1. monoclinic Tl$_2$CO$_3$ (C2/m): r2SCAN+rVV10 and r2SCAN electron Fröhlich coupling constant 2.70, binding energy of the electron polaron 88 meV, m*$_{pol}$ (electron) 1.0 m_e, hole Fröhlich parameter α$_h$ 3.78, h⁺ polaron binding energy 125 meV, h⁺ polaron eff. mass 3.0 m_e